* intermetallic TiVMnFe (No. 99), (110) facet, 6.1 Å thin film: PBEsol (remark: doubtful) surface energy 3.1 J/m^2
* Ta2MoCo (Fm-3m), (110) surface, 4.4 Å film: PBEsol surface energy 2.7 J/m^2